When magnesium metastannate (R3m, No. 160) is calculated with SevenNet-0+D3(BJ) (machine-learned potential), the atomic volume is 11.9 Å³/atom. When an ultrathin sheet of GaInS2 (two layers, parallel, S over S) is calculated with MACE-MPA-0+D3(BJ) (machine-learned potential), the interlayer binding energy E_b of the two sheets is 0.207 J m-2. We ran DFT (LDA) on a sheet of PtSe2 and found that its E_vac − E_CBM is 4.55 eV. When an ultrathin sheet of platinic oxide (two layers, turned 180°, O over O) is calculated with DFT (LDA), the E_vac − E_CBM is 5.47 eV. We ran DFT-PBE on an ultrathin sheet of platinum disulphide (two layers, turned 180°, S over a deeper S) (remark: doubtful) and found that its E_vac − E_CBM is 4.64 eV. When CrW2NbAsP (Pm, No. 6) (2 + 2 superlattice) is calculated with PET-OMat-S (machine-learned potential), the atomic volume is 15.2 Å³/atom. We ran DFT-r2SCAN on NbZrTaN3 (P3m1, No. 156) and found that its calculated bandgap energy is 0.00 eV. When an ultrathin sheet of niobium(IV) sulfide is calculated with PET-OMAD-S (machine-learned potential) (remark: doubtful: it includes the strain energy of another functional's geometry), the ΔE_f is -1.10 eV atom⁻¹. We ran DFT (LDA) on MnFeNi (I4mm) (remark: doubtful) and found that its magnetic moment per atom is 0.19 μ_B/atom. When an ultrathin sheet of tantalum disulphide (two layers, turned 180°, S over S) is calculated with rev-vdW-DF2, the density of states within about 0.2 eV of the Fermi energy is 0.512 states/eV per atom and the interlayer binding energy E_b of the two sheets is 0.283 J m-2. We ran r²SCAN+D3(BJ) on an ultrathin sheet of HgPbTe2 (two layers, parallel, Te over Hg) and found that its interlayer binding energy E_b of the two sheets is 0.253 J m-2. We ran DFT-HSE06 on an ultrathin sheet of indium(II) selenide (two layers, turned 180°, Se over Se) and found that its calculated bandgap energy is 1.96 eV. When WMoTi2Se8 (P-6m2, No. 187) (1 + 1 superlattice) is calculated with GFN1-xTB (tight binding) (remark: doubtful: it relaxed to a cell whose proportions differ from the given one's by over 8%), the atomic volume is 19.2 Å³/atom. When CuAu-ordered Ga2SbAs (P-4m2, No. 115) (1 + 1 superlattice) is calculated with revPBE, the atomic volume is 27.5 Å³/atom. We ran DFT-PBE on Ti2Ta2Si3Ge (Pmmm, No. 47) (1 + 1 superlattice) (remark: doubtful: it includes the strain energy of another functional's geometry) and found that its ΔE_f is -0.35 eV atom⁻¹. When an ultrathin sheet of gallium monoselenide (two layers, turned 180°, Se over Se) is calculated with r²SCAN+D3(BJ), the E_vac − E_CBM is 3.70 eV.